When tetragonal CrPt₆P [P4/mmm, tetragonal] is calculated with DFT-PBEsol, the volumetric mass density is 17.84 g/cm3, the avg. NN distance r_NN is 2.732 angstrom, the lattice parameter a is 3.864 angstrom, the c-axis lattice parameter is 7.815 angstrom and the average distance from the P site to its 12 nearest neighbors is 2.751 angstrom.
When orthorhombic TaRhCoPt [Pmmm, orthorhombic] is calculated with PBEsol+DMFT, the maximum long-time d-shell magnetic moment in the paramagnetic phase is 0.384 Bohr magnetons, the largest instantaneous d-shell moment m_inst is 1.488 Bohr magnetons and the effective mass enhancement is 1.474.
When orthorhombic Hg₃ZnSTeSe₂ [Amm2, orthorhombic] is calculated with B1WC, the V/N is 27 Å³ per atom.
When monoclinic CoPdPt₆Ge₄ [Pm, monoclinic] is calculated with DFT-PBEsol, the formation energy per atom is -0.3 eV atom⁻¹.